{"formula": "NbRu2Ti", "sg": "Fm-3m", "xc": "DFT (PBE)", "mean Fermi speed [10⁵ m/s]": 3.278}
{"formula": "Ti3Mn3Sn2", "sg": "P-6m2", "case": "+1% uniaxial strain along [0001]", "xc": "DFT (PBE)", "remark": "doubtful", "electronic density of states near the Fermi level (within about 0.2 eV) [states/eV per atom]": 1.225, "DOS spin polarization near EF [%]": -25.38, "max. atomic spin moment ms [μB]": 2.781, "strain energy Es [meV atom⁻¹]": 0.811, "σ (uniaxial, tension positive) [GPa]": 1.286}
{"formula": "wolframite-type MgWO4", "sg": "P2/c", "case": "-2% biaxial strain in the (010) plane", "xc": "MACE-MPA-0+D3(BJ) (machine-learned potential)", "strain energy Es [meV atom⁻¹]": 7.294, "mean in-plane stress (negative in compression) [GPa]": -5.303}
{"formula": "CdMg3O6Zn2", "sg": "Pm", "case": "uniaxially strained by -0.8% along [010]", "xc": "DFT (r2SCAN)", "distance from magnesium to the furthest atom in its first coordination sphere [angstrom]": 2.002, "mean lateral strain ε_lat [%]": 0.280}